At the SevenNet-l3i5 (machine-learned potential) level, the (110) surface of GdZn (space group Pm-3m) (5.0 Å film) shows a surface energy of 0.61 J/m2.
According to PET-MAD-S 1.6 (machine-learned potential), V_In^0 in hafnium indium carbide MAX phase (supercell size: 32 atoms, reference: pure elements) has a formation energy of 2.57 eV.
At the GGA-PBEsol level, the stannous sulfide(110) surface (space group Pnma) (7.5 Å thick film) shows an ionization potential of 5.16 eV. Experimentally, SnS (Pnma) has an ionisation energy of 4.71 eV (single crystal, 300 K, XPS).
According to GGA-PBE, a neutral Ru-on-Cu antisite in RuCuAl4 (space group P4/mmm) (24-atom cell) has a density of states within about 0.4 eV of the Fermi level of 0.350 states/eV per atom.